First-principles data

Formula & System & Functional & Remark & Result \\
\hline
Ge(100)-(2×1), with one H on each dimer atom & Cl atom (in Cl3Si; bonded to Si; one of 3 alike) of the adsorbed product of the step Ge-H* + SiCl4 → Ge-SiCl3* + HCl, coverage 0.78 per nm² & HSE06 ΔSCF on r2SCAN+rVV10 geometries & its lab check passed, but had no case like this; the product may have lower forms & Cl 2p3/2 core-level binding energy (CLBE, from the surface's pre-adsorption vacuum level, aligned to one measured peak) 204.31 eV \\
NH3* → NH2* + H* on N-precovered, Si-terminated NbSi2(10-12) (5.9 N/nm²) & surface cell area 1.53 nm² & optB88-vdW//rev-vdW-DF2 & the same calculation in rev-vdW-DF2 missed its lab check on clean surfaces' barriers; the layer has a lower arrangement that the search missed; the surface itself rearranges; counts from the reactant's rearranged layer; the top may be too high, as its layer is in a higher form than the reactant's & ETS(covered) − ETS(clean), both relative to the gas phase -0.10 eV \\
gaseous InCl2(PH3) & name: dichloro(phosphine)indium & G0W0@ωB97X-D3(BJ)//ωB97X-D3(BJ) & not checked against measurements & vertical ionization energy from occupied level 1 (counted from the HOMO, degenerate levels as one) 8.3 eV; vertical ionization energy from occupied level 2 (counted from the HOMO, degenerate levels as one) 10.8 eV; vertical ionization energy from occupied level 3 (counted from the HOMO, degenerate levels as one) 11.0 eV; vertical ionization energy from occupied level 4 (counted from the HOMO, degenerate levels as one) 11.3 eV; vertical ionization energy from occupied level 5 (counted from the HOMO, degenerate levels as one) 11.5 eV; vertical ionization energy from occupied level 6 (counted from the HOMO, degenerate levels as one) 11.9 eV \\
Ge dangling bond backed by two Si and one Ge near the interface of SiO2 on relaxed Si0.25Ge0.75(001) & 0.9 Å into the Si0.25Ge0.75 from interface 1, total charge -1, reaction: Ge-H + H in a bond of the channel → bare Ge + H2 & r²SCAN & one path at one site in one model; the bonds that change differ from those named; only H's modes are counted; the same calculation in HSE06 missed its lab check & zero-point vibrational energy (ZPVE) correction to the forward barrier height, with H -0.056 eV; ZPE correction to the forward barrier (D) -0.040 eV; zero-point energy correction to the reverse barrier for hydrogen 0.012 eV; ΔZPE‡_rev (D) 0.008 eV; ΔE_ZPE (reaction, H) -0.068 eV; ΔZPE of reaction for D -0.048 eV \\